{"compound": "CuAs2", "space_group": "Pnnm", "measured": "CuAs2 (paxite, P21/c): density = 5.97 g/cm³ (calculated from X-ray cell)", "method": "r2SCAN", "density ρ [g/cm³]": 6.82, "energy of cohesion [eV per atom]": 3.12, "electronic density of states at the Fermi level N(EF) [per eV per atom]": 0.343}
{"compound": "Hf₉Ga₅InN₉S₃Cl₃", "space_group": "#147", "method": "r2SCAN+rVV10", "density ρ [g/cm³]": 7.90, "energy of cohesion [eV per atom]": 6.11, "electronic density of states at the Fermi level N(EF) [per eV per atom]": 0.099}
{"compound": "TcZr₈", "space_group": "#148", "method": "r2SCAN", "density ρ [g/cm³]": 6.90, "energy relative to competing phases [meV per atom]": 16, "energy of cohesion [eV per atom]": 5.85, "electronic density of states at the Fermi level N(EF) [per eV per atom]": 1.18}
{"compound": "CdSc8Hf3Zr4N16", "space_group": "R3m", "method": "r2SCAN", "density ρ [g/cm³]": 7.08, "energy of cohesion [eV per atom]": 6.70, "electronic density of states at the Fermi level N(EF) [per eV per atom]": 0.18}
{"compound": "MgTa2O4", "space_group": "Pnnm", "method": "r2SCAN", "density ρ [g/cm³]": 9.63, "energy of cohesion [eV per atom]": 6.86}
{"compound": "Mg₇SiN₆", "space_group": "#72", "method": "r2SCAN", "density ρ [g/cm³]": 2.96, "energy relative to competing phases [meV per atom]": 83, "energy of cohesion [eV per atom]": 4.21}
{"compound": "2H-InCuO₂", "method": "r2SCAN+U", "density ρ [g/cm³]": 6.37, "energy relative to competing phases [meV per atom]": 10}
{"compound": "cubic HfO₂", "measured": "density = 10.3 g/cm³ (fluorite, high-temperature phase); HfO2 (phase not stated): cohesive energy = 7.815 eV per atom (heats of formation)", "method": "r2SCAN", "density ρ [g/cm³]": 10.80, "energy relative to competing phases [meV per atom]": 81, "energy of cohesion [eV per atom]": 7.74}